DFT results

gas-phase protolysis NiH(tmeda)Cl + H2 → NiH2(tmeda) + HCl, tmeda: tetramethylethylenediamine
functional: ωB97X-D3(BJ)
remark: a ground state's spin is unsure
r(Ni–Cl) of the reacting bond in the first reactant: 2.23 Å
Ni-Cl Mayer BO (reacting bond, reactant 1): 0.76
Hirshfeld partial charge on the Ni atom of the first reactant: 0.18 e